Simulation summary

r2SCAN gives an added Si atom in Nb2N [P-31m] (having taken the site of one N, which it pushed off) a Bader charge of Si of -1.20 e, a magnetic moment of Si of 0 μB, a relaxation volume of 17.4 Å³ and a shortest Si-Nb distance of 2.35 Å.

r2SCAN on r2SCAN+rVV10 geometries gives a surface Si atom (bonded to 3 N, and to C of the adsorbate; 0.2 Å below the adsorbate-free surface's top heavy atom; one of 3 alike) beside reacted SiMe4 (split into C4H9Si (on Si) and 3 × H (on N)) on clean β-Si3N4(0001) surface (coverage 0.67 per nm²) (remark: the surface is metastable, as it has a lower form; other products may be lower) a Bader charge of Si (ground state) of 2.99 e and a Bader charge of Si (with the core hole, counting its charge) of 2.64 e.

r2SCAN on r2SCAN+rVV10 geometries predicts that a surface Si atom (bonded to 3 Si, and to Cl of the adsorbate; 0.3 Å below the adsorbate-free surface's top heavy atom; one of 3 alike) beside reacted MoCl5 (split into Cl3Mo (on Si) and 2 × Cl (on Si)) on clean Si(100)-p(2×2) surface with asymmetric dimers (coverage 0.85 per nm²) (remark: other products may be lower) has a Bader charge of Si (ground state) of 0.70 e, a Bader charge of Si (with the core hole, counting its charge) of -0.48 e and a range of the initial-state Si 2p3/2 shifts over the like atoms (highest less lowest) of 0.22 eV.

r2SCAN on r2SCAN+rVV10 geometries predicts that a Si atom (in C3H9ClSbSeSi; bonded to 3 C and Se) of the adsorbed product of the step O-SbCl2* + Se(SiMe3)2 → O-SbCl(Se(SiMe3))* + SiMe3Cl (earlier: SbCl3 binds at O-H and loses Cl as HCl) on α-cristobalite SiO2 (101) with silanol number αOH = 4.9 nm⁻² (single silanols) (coverage 0.61 per nm²) (remark: the product may have lower forms; less sure, as electrons probably drifted into a level that the hole pulls down) has a Bader charge of Si (with the core hole, counting its charge) of 1.56 e and an adsorbate's gain of Bader electrons with the core hole (which overstates the charge transfer) of 0.09.